r2SCAN+rVV10 predicts that hydroxylated α-Al2O3(1-102), with 4.1 terminal OH and 4.1 bridging OH per nm², after adsorbing 6.6 HCl per nm² (1.22 nm² cell) (remark: a rebuilt layer, which a real surface needn't reach; the starting surface has a lower form) has a number of broken back bonds per cell of 5.
r2SCAN+rVV10 gives Al-doped tetragonal (P42/nmc) ZrO₂ with Al on 12.5% of cation sites and compensating vacancies on 3.12% of O sites (clamped to the polar phase's (001) plane at 0% biaxial strain, in its own lowest orientation, one quasi-random Zr28Al4O62 cell) (remark: not checked against measurements; the tetragonal cell is distorted, and is tetragonal only on average) a mean high-frequency relative permittivity of 4.81.